Calculated properties

We ran RPBE-D3(0) on r²SCAN+rVV10 geometries on an individual S atom on a suspended, defect-free single-layer h-BN membrane (remark: r2SCAN+rVV10 missed the one such barrier measured; bonds of the sheet break open; partly strain, at r2SCAN+rVV10's lattice constant) and found that its transition-state energy for permeation relative to the free atom is 5.20 eV.

We ran rev-vdW-DF2 on r²SCAN+rVV10 geometries on one Cr atom on free-standing graphene with a divacancy whose 4 rim atoms are replaced by O (remark: the same calculation in r2SCAN+rVV10 missed its lab check; may not be converged) and found that its transition-state energy for penetration relative to the free atom is -0.31 eV and its energy relative to an adatom on the pristine sheet at the transition state for passing through is 0.10 eV.